DFT results

Mg2TaN3 (Cmc21) | DFT-r2SCAN | rms displacement at 298 K (N, a): 0.073 Å | rms displacement at 298 K (N, b): 0.072 Å | rms displacement at 298 K (N, c): 0.083 Å
orthorhombic ordered Sb2Se1.5S1.5 (No. 26) | r²SCAN+rVV10 | rms displacement at 298 K (Sb, a): 0.118 Å | rms displacement at 298 K (Sb, b): 0.146 Å | rms displacement at 298 K (Sb, c): 0.126 Å | rms displacement at 298 K (Se, a): 0.107 Å | rms displacement at 298 K (Se, b): 0.119 Å | rms displacement at 298 K (Se, c): 0.117 Å
stannite Cu2CdSnS4 (I-42m) | DFT-r2SCAN | rms displacement at 298 K (S, c): 0.102 Å | rms displacement at 298 K (S, perpendicular to c): 0.102 Å
monoclinic Cu3GeO2(PO4)2 (No. 11) | DFT-r2SCAN | rms displacement at 298 K (Cu, a): 0.113 Å | rms displacement at 298 K (Cu, b): 0.076 Å | rms displacement at 298 K (Cu, c): 0.101 Å | rms displacement at 298 K (Ge, a): 0.072 Å | rms displacement at 298 K (Ge, b): 0.070 Å | rms displacement at 298 K (Ge, c): 0.068 Å
monoclinic nickel cobalt cyclotetraphosphate (NiCoP4O12) (No. 15) | r²SCAN+U | rms displacement at 298 K (Ni, a): 0.075 Å | rms displacement at 298 K (Ni, b): 0.074 Å | rms displacement at 298 K (Ni, c): 0.073 Å | rms displacement at 298 K (Co, a): 0.083 Å | rms displacement at 298 K (Co, b): 0.072 Å | rms displacement at 298 K (Co, c): 0.087 Å
monoclinic CuMg(SeO3)2 (No. 12) | DFT-r2SCAN | rms displacement at 298 K (Se, a): 0.102 Å | rms displacement at 298 K (Se, b): 0.082 Å | rms displacement at 298 K (Se, c): 0.089 Å | rms displacement at 298 K (O, a): 0.124 Å | rms displacement at 298 K (O, b): 0.094 Å | rms displacement at 298 K (O, c): 0.104 Å
monoclinic LaSiF7 (No. 14) | DFT-r2SCAN | rms displacement at 298 K (F, a): 0.122 Å | rms displacement at 298 K (F, b): 0.132 Å | rms displacement at 298 K (F, c): 0.117 Å
monoclinic MoMn2P12 (No. 15) | DFT-r2SCAN | rms displacement at 298 K (Mo, a): 0.047 Å | rms displacement at 298 K (Mo, b): 0.047 Å | rms displacement at 298 K (Mo, c): 0.049 Å | rms displacement at 298 K (Mn, a): 0.048 Å | rms displacement at 298 K (Mn, b): 0.048 Å | rms displacement at 298 K (Mn, c): 0.048 Å
AgZnNiF6 (C2/c) | r²SCAN+U | rms displacement at 298 K (Ag, a): 0.087 Å | rms displacement at 298 K (Ag, b): 0.096 Å | rms displacement at 298 K (Ag, c): 0.085 Å | rms displacement at 298 K (Zn, a): 0.090 Å | rms displacement at 298 K (Zn, b): 0.091 Å | rms displacement at 298 K (Zn, c): 0.112 Å
SrNbF7 (P21/m) | DFT-r2SCAN | rms displacement at 298 K (F, a): 0.124 Å | rms displacement at 298 K (F, b): 0.134 Å | rms displacement at 298 K (F, c): 0.126 Å
orthorhombic Mn3AlB4 (No. 47) | DFT-r2SCAN | rms displacement at 298 K (Mn, a): 0.059 Å | rms displacement at 298 K (Mn, b): 0.057 Å | rms displacement at 298 K (Mn, c): 0.058 Å | rms displacement at 298 K (Al, a): 0.072 Å | rms displacement at 298 K (Al, b): 0.071 Å | rms displacement at 298 K (Al, c): 0.056 Å
monoclinic barium magnesium pyrophosphate (BaMgP2O7) (No. 14) | DFT-r2SCAN | rms displacement at 298 K (P, a): 0.078 Å | rms displacement at 298 K (P, b): 0.069 Å | rms displacement at 298 K (P, c): 0.081 Å | rms displacement at 298 K (O, a): 0.109 Å | rms displacement at 298 K (O, b): 0.097 Å | rms displacement at 298 K (O, c): 0.108 Å
hexagonal LiBaBi (No. 194) | r²SCAN+rVV10 | rms displacement at 298 K (Li, c): 0.209 Å | rms displacement at 298 K (Li, perpendicular to c): 0.130 Å | rms displacement at 298 K (Ba, c): 0.111 Å | rms displacement at 298 K (Ba, perpendicular to c): 0.119 Å | rms displacement at 298 K (Bi, c): 0.132 Å | rms displacement at 298 K (Bi, perpendicular to c): 0.099 Å
olivine-type magnesium thioaluminate | DFT-r2SCAN | rms displacement at 298 K (S, a): 0.088 Å | rms displacement at 298 K (S, b): 0.084 Å | rms displacement at 298 K (S, c): 0.082 Å
monoclinic GeRuTe (No. 14) | DFT-r2SCAN | rms displacement at 298 K (Ge, a): 0.070 Å | rms displacement at 298 K (Ge, b): 0.069 Å | rms displacement at 298 K (Ge, c): 0.072 Å | rms displacement at 298 K (Ru, a): 0.056 Å | rms displacement at 298 K (Ru, b): 0.056 Å | rms displacement at 298 K (Ru, c): 0.058 Å
monoclinic MgSn(PO4)2 (No. 12) | DFT-r2SCAN | rms displacement at 298 K (P, a): 0.060 Å | rms displacement at 298 K (P, b): 0.057 Å | rms displacement at 298 K (P, c): 0.068 Å | rms displacement at 298 K (O, a): 0.080 Å | rms displacement at 298 K (O, b): 0.080 Å | rms displacement at 298 K (O, c): 0.081 Å
tetragonal MgMnVF6 (No. 102) | r²SCAN+U | rms displacement at 298 K (F, c): 0.093 Å | rms displacement at 298 K (F, perpendicular to c): 0.113 Å
orthorhombic C6H14Cl4N4 (No. 58) | r²SCAN+rVV10 | rms displacement at 298 K (N, a): 0.139 Å | rms displacement at 298 K (N, b): 0.139 Å | rms displacement at 298 K (N, c): 0.119 Å | rms displacement at 298 K (Cl, a): 0.184 Å | rms displacement at 298 K (Cl, b): 0.145 Å | rms displacement at 298 K (Cl, c): 0.138 Å
HfFe2Si2 (Pbcm) | DFT-r2SCAN | rms displacement at 298 K (Hf, a): 0.057 Å | rms displacement at 298 K (Hf, b): 0.065 Å | rms displacement at 298 K (Hf, c): 0.058 Å | rms displacement at 298 K (Fe, a): 0.064 Å | rms displacement at 298 K (Fe, b): 0.062 Å | rms displacement at 298 K (Fe, c): 0.065 Å
orthorhombic Ba2MgS3 (No. 62) | r²SCAN+rVV10 | rms displacement at 298 K (S, a): 0.101 Å | rms displacement at 298 K (S, b): 0.098 Å | rms displacement at 298 K (S, c): 0.101 Å
orthorhombic Sr2ZnScO5 (No. 36) | DFT-r2SCAN | rms displacement at 298 K (Sc, a): 0.084 Å | rms displacement at 298 K (Sc, b): 0.077 Å | rms displacement at 298 K (Sc, c): 0.075 Å | rms displacement at 298 K (O, a): 0.083 Å | rms displacement at 298 K (O, b): 0.086 Å | rms displacement at 298 K (O, c): 0.096 Å
trigonal KAg3Mn(CN)6 (No. 149) | DFT-r2SCAN | rms displacement at 298 K (C, c): 0.153 Å | rms displacement at 298 K (C, perpendicular to c): 0.200 Å | rms displacement at 298 K (N, c): 0.151 Å | rms displacement at 298 K (N, perpendicular to c): 0.200 Å
monoclinic BaPt2S4 (No. 11) | DFT-r2SCAN | rms displacement at 298 K (S, a): 0.095 Å | rms displacement at 298 K (S, b): 0.097 Å | rms displacement at 298 K (S, c): 0.103 Å
orthorhombic AgHgSI (No. 19) | r²SCAN+rVV10 | rms displacement at 298 K (Ag, a): 0.256 Å | rms displacement at 298 K (Ag, b): 0.216 Å | rms displacement at 298 K (Ag, c): 0.241 Å | rms displacement at 298 K (Hg, a): 0.153 Å | rms displacement at 298 K (Hg, b): 0.195 Å | rms displacement at 298 K (Hg, c): 0.206 Å